Calculated properties

orthorhombic ScZr2N3 (space group Immm, no. 71)
functional: DFT-r2SCAN
elongation of the equilibrium shape: 1.02
flatness of the equilibrium shape: 1
mean surface energy of the equilibrium shape: 1.57 J/m²
formation energy of a 5 nm particle: -1.880 eV per atom
sphericity of the equilibrium shape: 0.81

Mo5B6 (space group Cmmm)
functional: DFT-r2SCAN
elongation of the equilibrium shape: 1.07
flatness of the equilibrium shape: 1.09
mean surface energy of the equilibrium shape: 2.362 J/m²
formation energy of a 5 nm particle: -0.270 eV per atom
sphericity of the equilibrium shape: 0.90